DFT results

AuBrCa2O2 in R-3m by r²SCAN → volume 19.8 Å3/atom
intermetallic EuZn3In in I4mm by PBEsol → volume 20.4 Å3/atom
Ti6HfV2In3 in Cmmm by PET-OMat-S (machine-learned potential) → volume 18.1 Å3/atom
Cs3FO4S in P-43m by LDA → volume 21.2 Å3/atom
rhodium nickel germanide Rh2NiGe in P4/mmm by HSE06 → volume 12.8 Å3/atom
intermetallic Pd2In3 in P-3m1, uniaxial [0001] strain of -1.2% by r2SCAN+SOC → volume 19.9 Å3/atom
intermetallic Nb5Mn in P4/mmm by PBEsol → volume 16.3 Å3/atom
Ag4S2Se3Sn2Te in P1 by r²SCAN → volume 27.5 Å3/atom
Ge5Mo3Si in C2 by r²SCAN → volume 14.7 Å3/atom
strontium calcium lead sulfide Sr3Ca3PbS8 in R-3m by r²SCAN → volume 26.6 Å3/atom
Ag2AlSbSe4 in I-4 by HSE06 → volume 28.0 Å3/atom
V2Pt3Pd in Pmm2 by SevenNet-0 (machine-learned potential) → volume 14.7 Å3/atom